Calculated properties

At the r2SCAN level, the Mn-Mn pair (Mn on Mo's site) in Mo in Im-3m (108-site supercell, 3.11 Å apart, on lattice sites 3.15 Å apart, sharing 4 host neighbours, parallel moments) (remark: this method missed its lab check on indium's pairs in Cu and Ag; the functionals find different magnetic states; this functional magnetizes the host in some of these cells, perhaps spuriously) shows an Eb (positive if bound) of -0.032 eV.